We ran GGA-PBEsol on Cd<sub>2</sub>Ge<sub>2</sub>P<sub>3</sub>As (space group C2) and found that its θ<sub>D</sub> from elastic constants is 312.4 K.
We ran r²SCAN on LaSc2In2N5 (space group C2/m) and found that its θ<sub>D</sub> from elastic constants is 482.9 K.